First-principles data

SiO2 on Si(001) under 1.5% biaxial compression, O atom (bonded to 2 Si at 1.62 to 1.66 Å with an angle of 130°; 3.3 Å from the defect's centre; 0.8 Å into the amorphous SiO2 from the interface) at a Si dangling bond (backed by three Si) (charge 0; spin moment 1 μB; 0.9 Å into the Si from the interface) in a stack by PBEsol ΔSCF on HSE06 geometries (remark: atoms' shifts narrowly missed their lab check; one small model of the interface) → initial-state part of the O 1s shift (relative to the mean line inside the amorphous SiO2 without the defect) -0.06 eV, final-state (screening) part of the O 1s shift (relative to the mean line inside the amorphous SiO2 without the defect) -1.09 eV
ZrO$_{2}$ (monoclinic, P21/c) with anion-site fractions of 3.12% N and 3.12% F, Zr$_{32}$O$_{60}$N$_{2}$F$_{2}$ supercell, cell shape and volume relaxed to zero stress by GGA-PBEsol (remark: not checked against measurements) → energy relative to the polar Pca21 phase -58.6 meV per formula unit
aqueous cleavage of the Sn-O bond of Sn(OH)3-OZn(OH)(H2O)2 (a cluster model of an oxide of In, Ga, Zn or Sn, such as IGZO or ITO) by acid hydrolysis with H3O⁺, 3 extra explicit H2O, [etchant] = 1 M, hydrolysis pathway by ωB97M-V/SMD//B3LYP-D4 (remark: this method missed its lab check; includes the metal's uptake of water; the metal may hold too few waters; forms with a further bridge, which can be much lower, were left out) → Gibbs energy of the reactant complex relative to the separated reactants (25 °C) -141.0 kJ/mol, Gibbs energy of the transition state relative to the separated reactants (Sn-O breaks and H transfer, 25 °C) -87.7 kJ/mol, Gibbs energy of the product complex relative to the separated reactants (25 °C) -114.3 kJ/mol
wurtzite ZnO (P63mc), C on O's site, net spin 0 μB at charge +6 and 1 μB at charge +5, in a metastable form at charge +6 by HSE06 (remark: one charge is never the lowest (negative U); an unsure charge correction; one vibration describes it poorly; from an extrapolated curve; such barriers missed their lab check, and real ones can be far lower) → Marcus capture barrier (electron capture at charge +6) 0.02 eV, Marcus capture barrier (hole capture at charge +5) 0.04 eV